Computed values

Crystal & System & Functional & Remark & Density of atomic contacts across the interface between film-side N and electrode-side Pt [per nm²] & Length of the shortest contact between nitrogen in the film and platinum in the electrode [Å] & Average N(film)–Pt(electrode) bond length [Å] & Density of atomic contacts across the interface between film-side Al and electrode-side Pt [per nm²] & Length of the shortest contact between aluminum in the film and platinum in the electrode [Å] & Average Al(film)–Pt(electrode) bond length [Å] \\
\hline
a shorted capacitor of wurtzite AlN (0001) between Pt(111) electrodes & 8 cation planes thick, fcc Pt strained to fit the film, abrupt single-domain model, with 1/3 H added for each outermost cation at its top interface, polarized away from the top interface, at the interface that the polarization points away from & r²SCAN+rVV10 & not checked against measurements; an electrode reconstructed & 8.0 & 2.16 & 2.17 & 8.0 & 2.98 & 2.98 \\